Calculations on an O atom (bonded to 4 In; 3.89 Å from the defect) at an O vacancy (charge +2; the missing O was bonded to 4 In; nearest metals In at 2.0 Å, In at 2.4 Å, In at 2.5 Å, In at 2.7 Å and In at 3.2 Å) in amorphous In2O3 with r2SCAN (remark: not checked against measurements; a learned potential made the glass; includes a lasting rearrangement of the glass; without the cell's charged background, about 0.2 eV higher per unit of positive charge; with the core hole its sign may differ) yield a ΔE_B(O 1s, initial state) with respect to the pristine-film O average of 0.08 eV and an O 1s BE shift (initial state only, same atom, defective minus pristine) of 0.07 eV.
With r2SCAN, we obtain for an O atom (bonded to 2 In, 1 Ga and 1 Zn; 2.71 Å from the defect) at interstitial H (charge -1; as H on metal; nearest metals In at 2.0 Å, In at 2.0 Å, In at 2.3 Å, Zn at 3.0 Å and Zn at 3.0 Å) in In-Ga-Zn oxide (amorphous, 4:2:3 metal atomic ratio) (remark: not checked against measurements; a learned potential made the glass; usually not the lowest form at this charge; includes a lasting rearrangement of the glass; without the cell's charged background, about 0.2 eV higher per unit of positive charge; with the core hole its sign may differ) a ΔE_B(O 1s, initial state) with respect to the pristine-film O average of 0.15 eV and an O 1s BE shift (initial state only, same atom, defective minus pristine) of -0.04 eV.
With r2SCAN, we obtain for an O atom (bonded to 1 Ga and 2 Zn; 3.77 Å from the defect) at an O vacancy (charge +2; the missing O was bonded to 2 In and 1 Zn; nearest metals In at 1.9 Å, In at 2.3 Å, Zn at 2.4 Å, Ga at 3.4 Å and Ga at 3.5 Å) in amorphous InGaZnO4 (remark: not checked against measurements; a learned potential made the glass; includes a lasting rearrangement of the glass; without the cell's charged background, about 0.2 eV higher per unit of positive charge; with the core hole its sign may differ) a ΔE_B(O 1s, initial state) with respect to the pristine-film O average of 0.56 eV and an O 1s BE shift (initial state only, same atom, defective minus pristine) of 0.32 eV.
Calculations on an O atom (bonded to 3 In and 1 Zn; 2.75 Å from the defect) at interstitial H (charge +1; as a hydroxyl; nearest metals Zn at 2.5 Å, Ga at 2.5 Å, In at 2.6 Å, In at 2.8 Å and In at 2.9 Å) in In-Ga-Zn oxide (amorphous, 3:1:2 metal atomic ratio) with r2SCAN (remark: not checked against measurements; a learned potential made the glass; without the cell's charged background, about 0.2 eV higher per unit of positive charge; with the core hole its sign may differ) yield a ΔE_B(O 1s, initial state) with respect to the pristine-film O average of -0.02 eV and an O 1s BE shift (initial state only, same atom, defective minus pristine) of -0.12 eV.
With r2SCAN, we obtain for an O atom (bonded to 4 Zn; 2.83 Å from the defect) at an O vacancy holding one H (charge +1; as H on metal; the missing O was bonded to 1 In and 3 Zn; nearest metals Zn at 1.9 Å, Zn at 2.0 Å, In at 2.4 Å, Zn at 2.8 Å and Zn at 3.1 Å) in In-Zn-O in the amorphous phase (In:Zn at. ratio 1:5) (remark: not checked against measurements; a learned potential made the glass; without the cell's charged background, about 0.2 eV higher per unit of positive charge; with the core hole its sign may differ) a ΔE_B(O 1s, initial state) with respect to the pristine-film O average of -0.37 eV and an O 1s BE shift (initial state only, same atom, defective minus pristine) of 0.03 eV.
Calculations on an O atom (bonded to 1 In, 1 Ga and 1 Zn; to 1 In and 2 Ga without the defect; 1.71 Å from the defect) at interstitial H (charge +1; as a hydroxyl; nearest metals Ga at 2.4 Å, In at 2.6 Å, In at 2.9 Å, Zn at 3.0 Å and Ga at 3.1 Å) in In-Ga-Zn oxide (amorphous, 2:3:1 metal atomic ratio) with r2SCAN (remark: not checked against measurements; a learned potential made the glass; includes a lasting rearrangement of the glass; without the cell's charged background, about 0.2 eV higher per unit of positive charge; with the core hole its sign may differ) yield a ΔE_B(O 1s, initial state) with respect to the pristine-film O average of -0.38 eV and an O 1s BE shift (initial state only, same atom, defective minus pristine) of -0.47 eV.
Calculations on an O atom (bonded to 1 In and 2 Ga; 3.45 Å from the defect) at an O vacancy holding one H (charge +1; as H on metal; the missing O was bonded to 2 In and 2 Ga; nearest metals Ga at 1.8 Å, Ga at 2.2 Å, In at 2.3 Å, In at 2.7 Å and Ga at 3.5 Å) in In-Ga-O in the amorphous phase (In:Ga at. ratio 1:2) with r2SCAN (remark: not checked against measurements; a learned potential made the glass; includes a lasting rearrangement of the glass; without the cell's charged background, about 0.2 eV higher per unit of positive charge; with the core hole its sign may differ) yield a ΔE_B(O 1s, initial state) with respect to the pristine-film O average of 0.45 eV and an O 1s BE shift (initial state only, same atom, defective minus pristine) of 0.03 eV.
Calculations on an O vacancy (charge +2) in In-Ga-Zn oxide (amorphous, 1:3:6 metal atomic ratio) with r2SCAN (remark: not checked against measurements; a learned potential made the glass; without the cell's charged background, about 0.2 eV higher per unit of positive charge; with the core hole its sign may differ; some sites aren't minima in HSE06; some sites include a lasting rearrangement of the glass) yield a defect-induced change in the average initial-state 1s binding energy of the same oxygen atoms within 4 Å of the defect (mean across 17 sites) of 0.13 eV, a defect-induced change in the average initial-state 1s binding energy of the same oxygen atoms within 4 Å of the defect (minimum across 17 sites) of -0.17 eV and a maximum over 17 defect sites of the mean initial-state O 1s core-level binding-energy shift of O atoms within 4 Å of the defect, relative to the same atoms without the defect of 0.33 eV.
With r2SCAN, we obtain for an O atom (bonded to 3 In and 1 Ga; 3.64 Å from the defect) at an O vacancy (charge 0; the missing O was bonded to 2 In and 2 Ga; nearest metals In at 1.9 Å, Ga at 2.2 Å, In at 2.3 Å, Ga at 2.4 Å and In at 2.9 Å) in In-Ga-Zn oxide (amorphous, 3:2:1 metal atomic ratio) (remark: not checked against measurements; a learned potential made the glass; with the core hole its sign may differ) a ΔE_B(O 1s, initial state) with respect to the pristine-film O average of 0.31 eV and an O 1s BE shift (initial state only, same atom, defective minus pristine) of 0.01 eV.
With r2SCAN, we obtain for an O atom (bonded to 2 In and 2 Zn; 3.53 Å from the defect) at an O vacancy holding one H (charge +1; as H on metal; the missing O was bonded to 2 In and 2 Zn; nearest metals Zn at 1.8 Å, In at 2.1 Å, In at 2.3 Å, Zn at 2.5 Å and In at 3.1 Å) in In-Ga-Zn oxide (amorphous, 1:1:2 metal atomic ratio) (remark: not checked against measurements; a learned potential made the glass; without the cell's charged background, about 0.2 eV higher per unit of positive charge; with the core hole its sign may differ) a ΔE_B(O 1s, initial state) with respect to the pristine-film O average of -0.40 eV and an O 1s BE shift (initial state only, same atom, defective minus pristine) of 0.02 eV.
Calculations on an O atom (bonded to 4 Zn; 3.06 Å from the defect) at an O vacancy (charge 0; the missing O was bonded to 2 In and 2 Zn; nearest metals Zn at 1.7 Å, Zn at 1.8 Å, In at 2.4 Å, In at 2.7 Å and Zn at 2.7 Å) in In-Ga-Zn oxide (amorphous, 5:1:3 metal atomic ratio) with r2SCAN (remark: not checked against measurements; a learned potential made the glass; with the core hole its sign may differ) yield a ΔE_B(O 1s, initial state) with respect to the pristine-film O average of 0.49 eV and an O 1s BE shift (initial state only, same atom, defective minus pristine) of -0.07 eV.
Calculations on an O atom (bonded to 3 In and 1 Zn; to 4 In without the defect; 3.13 Å from the defect) at an O vacancy holding one H (charge +1; as H on metal; the missing O was bonded to 4 In; nearest metals In at 2.0 Å, In at 2.2 Å, In at 2.8 Å, In at 3.0 Å and In at 3.6 Å) in In-Zn-O in the amorphous phase (In:Zn at. ratio 5:1) with r2SCAN (remark: not checked against measurements; a learned potential made the glass; without the cell's charged background, about 0.2 eV higher per unit of positive charge; with the core hole its sign may differ) yield a ΔE_B(O 1s, initial state) with respect to the pristine-film O average of -0.37 eV and an O 1s BE shift (initial state only, same atom, defective minus pristine) of 0.01 eV.
Calculations on an O atom (of a hydroxyl; neighbours Zn at 2.08 Å (which has 4 O), In at 2.18 Å (5 O), In at 2.35 Å (6 O); H at 0.985 Å; 0.99 Å from the defect) at interstitial H (charge +1; as a hydroxyl; nearest metals In at 2.5 Å, In at 2.7 Å, Zn at 2.7 Å, In at 2.9 Å and In at 3.1 Å) in amorphous In-Ga-Zn oxide (In:Ga:Zn = 10:1:1) with r2SCAN (remark: not checked against measurements; a learned potential made the glass; without the cell's charged background, about 0.2 eV higher per unit of positive charge; with the core hole its sign may differ) yield a ΔE_B(O 1s, initial state) with respect to the pristine-film O average of 1.07 eV and an O 1s BE shift (initial state only, same atom, defective minus pristine) of 1.57 eV.
Calculations on an O atom (bonded to 3 Ga; 2.60 Å from the defect) at an O vacancy holding one H (charge +1; as H on metal; the missing O was bonded to 3 Ga; nearest metals Ga at 1.8 Å, Ga at 2.2 Å, Ga at 2.4 Å, Ga at 3.3 Å and Ga at 3.5 Å) in Ga-Zn-O in the amorphous phase (Ga:Zn at. ratio 5:1) with r2SCAN (remark: not checked against measurements; a learned potential made the glass; without the cell's charged background, about 0.2 eV higher per unit of positive charge; with the core hole its sign may differ) yield a ΔE_B(O 1s, initial state) with respect to the pristine-film O average of 0.07 eV and an O 1s BE shift (initial state only, same atom, defective minus pristine) of 0.10 eV.
Calculations on an O atom (bonded to 2 In and 1 Ga; 2.78 Å from the defect) at interstitial H (charge +1; as a hydroxyl; nearest metals In at 2.5 Å, In at 2.7 Å, In at 2.7 Å, In at 2.9 Å and In at 3.0 Å) in In-Ga-O in the amorphous phase (In:Ga at. ratio 3:1) with r2SCAN (remark: not checked against measurements; a learned potential made the glass; includes a lasting rearrangement of the glass; without the cell's charged background, about 0.2 eV higher per unit of positive charge; with the core hole its sign may differ) yield a ΔE_B(O 1s, initial state) with respect to the pristine-film O average of -0.59 eV and an O 1s BE shift (initial state only, same atom, defective minus pristine) of 0.14 eV.
With r2SCAN, we obtain for an O atom (bonded to 2 In and 1 Ga; 2.86 Å from the defect) at an O vacancy (charge 0; the missing O was bonded to 2 In, 1 Ga and 1 Zn; nearest metals Ga at 1.7 Å, In at 2.0 Å, In at 2.2 Å, Zn at 2.2 Å and Zn at 3.1 Å) in amorphous In-Ga-Zn oxide (In:Ga:Zn = 2:1:1) (remark: not checked against measurements; a learned potential made the glass; it may ionize in a larger cell; with the core hole its sign may differ) a ΔE_B(O 1s, initial state) with respect to the pristine-film O average of -0.59 eV and an O 1s BE shift (initial state only, same atom, defective minus pristine) of 0.19 eV.
With r2SCAN, we obtain for an O atom (bonded to 2 In and 2 Ga; 3.96 Å from the defect) at interstitial H (charge -1; as H on metal; nearest metals Ga at 1.7 Å, Zn at 1.8 Å, Zn at 2.7 Å, Ga at 3.0 Å and Ga at 3.1 Å) in amorphous In-Ga-Zn oxide (In:Ga:Zn = 2:2:1) (remark: not checked against measurements; a learned potential made the glass; usually not the lowest form at this charge; without the cell's charged background, about 0.2 eV higher per unit of positive charge; with the core hole its sign may differ) a ΔE_B(O 1s, initial state) with respect to the pristine-film O average of -0.26 eV and an O 1s BE shift (initial state only, same atom, defective minus pristine) of -0.03 eV.
Calculations on an O atom (bonded to 4 In; 3.24 Å from the defect) at interstitial H (charge -1; as H on metal; nearest metals In at 1.8 Å, In at 2.0 Å, In at 2.4 Å, In at 3.2 Å and In at 3.6 Å) in In-Ga-Zn oxide (amorphous, 4:1:1 metal atomic ratio) with r2SCAN (remark: not checked against measurements; a learned potential made the glass; the structure isn't a minimum in HSE06; usually not the lowest form at this charge; includes a lasting rearrangement of the glass; without the cell's charged background, about 0.2 eV higher per unit of positive charge; with the core hole its sign may differ) yield a ΔE_B(O 1s, initial state) with respect to the pristine-film O average of 0.68 eV and an O 1s BE shift (initial state only, same atom, defective minus pristine) of -0.03 eV.
With r2SCAN, we obtain for an O atom (bonded to 3 In and 1 Ga; 2.93 Å from the defect) at interstitial H (charge +1; as a hydroxyl; nearest metals Ga at 2.5 Å, Ga at 2.6 Å, In at 2.7 Å, In at 3.0 Å and In at 3.0 Å) in In-Ga-O in the amorphous phase (In:Ga at. ratio 1:1) (remark: not checked against measurements; a learned potential made the glass; without the cell's charged background, about 0.2 eV higher per unit of positive charge; with the core hole its sign may differ) a ΔE_B(O 1s, initial state) with respect to the pristine-film O average of 0.05 eV and an O 1s BE shift (initial state only, same atom, defective minus pristine) of 0.25 eV.
With r2SCAN, we obtain for an O atom (bonded to 2 In and 2 Zn; 3.82 Å from the defect) at an O vacancy holding one H (charge +1; as H on metal; the missing O was bonded to 1 In, 1 Ga and 1 Zn; nearest metals Ga at 1.8 Å, In at 2.0 Å, Zn at 2.8 Å, In at 3.4 Å and Zn at 3.7 Å) in In-Ga-Zn oxide (amorphous, 5:1:6 metal atomic ratio) (remark: not checked against measurements; a learned potential made the glass; without the cell's charged background, about 0.2 eV higher per unit of positive charge; with the core hole its sign may differ) a ΔE_B(O 1s, initial state) with respect to the pristine-film O average of -0.14 eV and an O 1s BE shift (initial state only, same atom, defective minus pristine) of 0.04 eV.
Calculations on an O atom (bonded to 1 In, 1 Ga and 2 Zn; 2.94 Å from the defect) at an O vacancy holding one H (charge -1; as H on metal; the missing O was bonded to 1 In, 1 Ga and 1 Zn; nearest metals Ga at 1.8 Å, Zn at 2.0 Å, In at 2.5 Å, Zn at 3.0 Å and Zn at 3.3 Å) in amorphous In-Ga-Zn oxide (In:Ga:Zn = 2:1:2) with r2SCAN (remark: not checked against measurements; a learned potential made the glass; it may ionize in a larger cell; metals trap two of the electrons, and in HSE06 such forms are almost never as stable as charge +1; includes a lasting rearrangement of the glass; without the cell's charged background, about 0.2 eV higher per unit of positive charge; with the core hole its sign may differ) yield a ΔE_B(O 1s, initial state) with respect to the pristine-film O average of 1.01 eV and an O 1s BE shift (initial state only, same atom, defective minus pristine) of 0.17 eV.
With r2SCAN, we obtain for an O atom (bonded to 3 Ga; 2.93 Å from the defect) at an O vacancy holding two H (charge +2; as one H on metal and a hydroxyl; the missing O was bonded to 3 Ga; nearest metals Ga at 1.8 Å, Ga at 1.9 Å, Ga at 2.4 Å, Ga at 3.1 Å and Ga at 3.5 Å) in a-Ga2O3 (remark: not checked against measurements; a learned potential made the glass; without the cell's charged background, about 0.2 eV higher per unit of positive charge; with the core hole its sign may differ) a ΔE_B(O 1s, initial state) with respect to the pristine-film O average of -0.61 eV and an O 1s BE shift (initial state only, same atom, defective minus pristine) of -0.14 eV.
Calculations on an O atom (bonded to 3 In and 1 Ga; 2.69 Å from the defect) at interstitial H (charge -1; as a hydroxyl; nearest metals In at 2.4 Å, In at 2.6 Å, In at 2.7 Å, In at 2.8 Å and Ga at 3.1 Å) in In-Ga-O in the amorphous phase (In:Ga at. ratio 2:1) with r2SCAN (remark: not checked against measurements; a learned potential made the glass; metals trap two of the electrons, and in HSE06 such forms are almost never as stable as charge +1; without the cell's charged background, about 0.2 eV higher per unit of positive charge; with the core hole its sign may differ) yield a ΔE_B(O 1s, initial state) with respect to the pristine-film O average of 0.04 eV and an O 1s BE shift (initial state only, same atom, defective minus pristine) of 0.04 eV.
Calculations on an O atom (bonded to 2 In, 1 Ga and 1 Zn; 3.07 Å from the defect) at an O vacancy holding two H (charge 0; as two H on metals; the missing O was bonded to 1 In, 1 Ga and 2 Zn; nearest metals Ga at 1.9 Å, Zn at 2.1 Å, Zn at 2.1 Å, In at 2.4 Å and Zn at 3.3 Å) in amorphous In-Ga-Zn oxide (In:Ga:Zn = 2:1:3) with r2SCAN (remark: not checked against measurements; a learned potential made the glass; with the core hole its sign may differ) yield a ΔE_B(O 1s, initial state) with respect to the pristine-film O average of 0.81 eV and an O 1s BE shift (initial state only, same atom, defective minus pristine) of 0.03 eV.
With r2SCAN, we obtain for an O atom (bonded to 1 Ga and 3 Zn; 3.62 Å from the defect) at interstitial H (charge -1; as a hydroxyl; nearest metals Zn at 2.5 Å, Zn at 2.5 Å, Zn at 2.5 Å, Zn at 2.6 Å and Zn at 3.1 Å) in In-Ga-Zn oxide (amorphous, 1:1:4 metal atomic ratio) (remark: not checked against measurements; a learned potential made the glass; metals trap two of the electrons, and in HSE06 such forms are almost never as stable as charge +1; without the cell's charged background, about 0.2 eV higher per unit of positive charge; with the core hole its sign may differ) a ΔE_B(O 1s, initial state) with respect to the pristine-film O average of 0.48 eV and an O 1s BE shift (initial state only, same atom, defective minus pristine) of 0.06 eV.